r²SCAN run on MgZn3Se4 (#215), Se 3d core level, reference: 2H-NbSe2, in space group 194 finished: binding energy E_B (E_VBM = 0) = 53.18 eV, core-level binding energy shift = 0.08 eV, core-level shift in the initial-state approximation = -0.82 eV, final-state part of the XPS binding energy shift = 0.89 eV
r²SCAN run on CaGaSbO5 (#15) finished: optical dielectric constant = 3.49, lattice contribution to the permittivity ε_latt = 8.44, n = 1.87, Δn = 0.043, optical reflectivity at photon energies below E_g = 0.092, α_e = 11.1 Å³ per formula unit
r2SCAN+rVV10 run on C2H6MnO6P2 (#2), evaluated at temperature T = 300 K finished: a-axis lattice thermal conductivity of a single 100 nm grain = 1.7 W/(m·K), intragranular κ_lat along the b axis (grain size 100 nm) = 2.0 W/(m·K), c-axis lattice thermal conductivity of a single 100 nm grain = 1.5 W/(m·K)
r2SCAN + SOC run on Ba2BiSbS5 (#36) (remark: The undoped crystal's own electrons and holes change the coefficient by 10 μV/K or more up to 10²⁰ per cm³ at 300 K, up to 10²⁰ at 600 K and up to 10²⁰ at 900 K, and the second set's often at heavier doping and lower temperature too. Those values hang on the gap, and on giving electrons and holes the same relaxation time. r2SCAN can close a real gap. HSE06 gives these bands a gap of 0.22 eV) finished: intrinsic c-axis conductivity normalised by the relaxation time τ at 300 K = 1.7 ×10¹⁸ per Ω m s, intrinsic c-axis conductivity normalised by the relaxation time τ at 600 K = 4.3 ×10¹⁸ per Ω m s, intrinsic c-axis conductivity normalised by the relaxation time τ at 900 K = 7.3 ×10¹⁸ per Ω m s
r²SCAN run on Ca2Mg(BO3)2 (#12), evaluated at temperature T = 300 K finished: κ_ph = 3.9 W/(m·K), isotopically pure lattice thermal conductivity = 4.0 W/(m·K), κ_lat (grain size 100 nm) = 3.3 W/(m·K), lattice heat diffusivity = 1.5 mm²/s, constant-volume heat capacity = 2.66 MJ/(m³ K), mode-heat-capacity-weighted average anharmonic linewidth as a percentage of frequency = 3.4
HSE06 + SOC run on MgInGaTe4 (#82) finished: intrinsic carrier concentration n_i at T = 900 K = 8e+14 per cm³
r²SCAN run on wurtzite-stannite Cu2MgSiS4, Si 2p core level, reference: silicon, in space group 227 finished: binding energy E_B (E_VBM = 0) = 101.16 eV, core-level binding energy shift = 2.37 eV, core-level shift in the initial-state approximation = 1.91 eV, final-state part of the XPS binding energy shift = 0.46 eV
r2SCAN+U run on cubic perovskite KCoF3, evaluated at temperature T = 300 K finished: κ_ph = 3.4 W/(m·K), isotopically pure lattice thermal conductivity = 3.4 W/(m·K), κ_lat (grain size 100 nm) = 3.1 W/(m·K), lattice heat diffusivity = 1.2 mm²/s, constant-volume heat capacity = 2.76 MJ/(m³ K), mode-heat-capacity-weighted average anharmonic linewidth as a percentage of frequency = 6.8
r²SCAN run on Er3Ni6Ga2 (#229) finished: resistivity temperature coefficient α at 300 K = 0.36 % per K, ρ(77 K) = 15 μΩ-cm, lowest 8 nm nanowire resistivity among the three axes at 300 K = 130 μΩ-cm, current-weighted average electron MFP ⟨ℓ⟩ at 300 K = 3.9 nm, Drude momentum relaxation time at 300 K = 11 fs, electronic thermal conductivity LσT at 300 K (Wiedemann–Franz) = 8.3 W/(m·K)
r2SCAN and r2SCAN+rVV10 run on BiCu2AlSe4 (I-42m) finished: optical dielectric constant = 9.73, lattice contribution to the permittivity ε_latt = 3.94, n = 3.12, Δn = 0.288, optical reflectivity at photon energies below E_g = 0.265, α_e = 34.3 Å³ per formula unit
r²SCAN run on HfZrON2 (#107), evaluated at temperature T = 600 K finished: heat-carrier mean free path (median) = 46 nm, median speed of heat-carrying phonons = 3.4 km s⁻¹, median heat-carrier lifetime = 12 ps
r2SCAN + SOC run on Ca6Sn2NF (#225) (remark: The undoped crystal's own electrons and holes change the coefficient by 10 μV/K or more up to 10¹⁸ per cm³ at 600 K and up to 10¹⁹ at 900 K, and the second set's often at heavier doping and lower temperature too. Those values hang on the gap, and on giving electrons and holes the same relaxation time. r2SCAN usually makes a gap too narrow. HSE06 gives these bands a gap of 0.51 eV) finished: 300 K conductivity-to-relaxation-time ratio (undoped) = 0.0088 ×10¹⁸ per Ω m s, 600 K conductivity-to-relaxation-time ratio (undoped) = 0.31 ×10¹⁸ per Ω m s, 900 K conductivity-to-relaxation-time ratio (undoped) = 1.3 ×10¹⁸ per Ω m s